Q: What does r²SCAN give for the (010) surface of Zr4N in Cmce?
A: The specific surface energy is 1.71 J/m2.

Task: estimate the r²SCAN result for the (001) face of ScV$_{2}$Al$_{4}$ in I4/mmm, #139.
Answer: specific surface energy 1.92 J/m2

Q: What does r²SCAN give for the (10-1) face of Sr$_{2}$MgGe$_{2}$N$_{2}$ in P2$_{1}$/m, #11?
A: The specific surface energy is 0.73 J/m2.

Task: estimate the r²SCAN result for the (001) face of Cu$_{2}$Al$_{2}$Te$_{3}$Se in C2, #5.
Answer: specific surface energy 0.43 J/m2

Q: What does r²SCAN give for the (110) face of ordered GaAs$_{0.875}$P$_{0.125}$ in F-43m, #216?
A: The specific surface energy is 0.74 J/m2.

Task: estimate the r2SCAN+rVV10 result for the (100) face of TlTeS in P2$_{1}$, #4.
Answer: specific surface energy 0.22 J/m2

Task: estimate the r²SCAN result for the (021) face of CaTi$_{2}$O$_{5}$ in Cmcm, #63.
Answer: specific surface energy 0.89 J/m2

Q: What does r²SCAN give for the (010) face of platinum digermanide in Pnnm, #58?
A: The specific surface energy is 1.18 J/m2.

Task: estimate the r²SCAN result for the (0001) face of Y$_{3}$InN$_{2}$ in P6$_{3}$/mmc, #194.
Answer: specific surface energy 1.48 J/m2

Q: What does r²SCAN give for the (100) face of CaTiGeO$_{5}$ in C2/c, #15?
A: The specific surface energy is 0.77 J/m2.

Q: What does r2SCAN+rVV10 give for the (11-20) face of Rh$_{2}$In$_{5}$ in P6$_{3}$/mmc, #194?
A: The specific surface energy is 0.98 J/m2.

Task: estimate the r2SCAN+rVV10 result for the (031) face of phosphorus pentaselenide in P2$_{1}$/c, #14.
Answer: specific surface energy 0.18 J/m2